DFT results

Q: What does r²SCANh give for C$_{3}$Sc$_{4}$ (space group #220)?
A: The calculated smallest direct gap is 1.066 eV.

Task: estimate the DD-r²SCANH result for C7H6ClN3O4S2 (space group P1) (+1.5% biaxial strain in the (001) plane).
Answer: calculated smallest direct gap 6.285 eV

Q: What does vdW-DF3-opt1 give for AsF$_{6}$NS$_{2}$ (space group #12) (4 GPa)?
A: The calculated smallest direct gap is 1.951 eV.

Task: estimate the hybrid DFT (HSE06) result for AsBa$_{2}$Cd$_{2}$F$_{2}$Sb (space group #99).
Answer: calculated smallest direct gap 1.248 eV